Computed values

H_i near the a-ZrO2/a-Al2O3 interface, 1.9 Å into the amorphous ZrO2 from interface 2, bonded to 1 O at charge +1, bonded to 2 Zr at charge -1 / TASK (remark: one site in one model; the same calculation in HSE06 missed its lab check) / ε(+1/-1) − E_VBM, a-ZrO2: 3.39 eV